1. MnGa4 (Im-3m): r2SCAN formation energy -0.1 eV per atom
2. Sn₂P₂S₆ (Cc): r²SCAN+rVV10 formation energy -0.4 eV per atom
3. ZrOS (P2₁3): HSE06 magnetic moment 0.0 μB per atom
4. TiSbTe₂ (P3̄m1): r²SCAN+D4 density 6.03 g/cm³, states at Fermi level 0.41 per eV per atom